Calculated properties

CuSrP [P6₃/mmc] by r²SCAN -> theoretical density 4.87 g/cm³, energy above the convex hull of competing phases -124 meV per atom, cohesive energy (E_coh) 3.98 eV per atom, N(EF) 0.048 per eV per atom
VIn₂O₅ [Pna2₁] by r²SCAN+U -> theoretical density 6.39 g/cm³, energy above the convex hull of competing phases 0 meV per atom [experiment: VIn2O5 (Pnma): density 6.52 g/cm³ (single crystal, measured density)]
NiBiSe [P2₁3] by r²SCAN -> theoretical density 9.57 g/cm³, energy above the convex hull of competing phases 14 meV per atom, cohesive energy (E_coh) 3.40 eV per atom, N(EF) 0.46 per eV per atom
Cr₅Sr₅O₁₄ [Cm] by r²SCAN -> theoretical density 5.10 g/cm³, energy above the convex hull of competing phases 6 meV per atom, cohesive energy (E_coh) 5.48 eV per atom, N(EF) 0.36 per eV per atom
SrLaAl3O7 [Cmm2] by r²SCAN -> theoretical density 4.27 g/cm³, energy above the convex hull of competing phases 2 meV per atom, cohesive energy (E_coh) 6.48 eV per atom
Pt₄Ir₅ [I4/mmm] by r²SCAN -> theoretical density 21.86 g/cm³, energy above the convex hull of competing phases 82 meV per atom, cohesive energy (E_coh) 6.40 eV per atom, N(EF) 1.28 per eV per atom
In₂Sc₂S [R3̄m] by r²SCAN -> theoretical density 5.17 g/cm³, energy above the convex hull of competing phases 103 meV per atom, cohesive energy (E_coh) 4.19 eV per atom, N(EF) 0.56 per eV per atom
Al₁₀Mn₃ [P6₃/mmc] by r²SCAN -> theoretical density 3.75 g/cm³, energy above the convex hull of competing phases -12 meV per atom, cohesive energy (E_coh) 3.72 eV per atom, N(EF) 0.33 per eV per atom [experiment: density 3.708 g/cm³ (X-ray)]
Zr2CdTl [P4/mmm] by r²SCAN -> theoretical density 9.47 g/cm³, energy above the convex hull of competing phases 3 meV per atom, cohesive energy (E_coh) 3.81 eV per atom, N(EF) 0.74 per eV per atom
In₂BaP₂ [P2₁/m] by r²SCAN+rVV10 -> theoretical density 5.24 g/cm³, energy above the convex hull of competing phases -15 meV per atom, cohesive energy (E_coh) 3.69 eV per atom
Cr₂Nb₂C₃ [Cmcm] by r²SCAN -> theoretical density 7.14 g/cm³, energy above the convex hull of competing phases 183 meV per atom, cohesive energy (E_coh) 6.29 eV per atom, N(EF) 0.38 per eV per atom
Y₃BC₃ [P4/mmm] by r²SCAN -> theoretical density 4.87 g/cm³, energy above the convex hull of competing phases 10 meV per atom, N(EF) 0.16 per eV per atom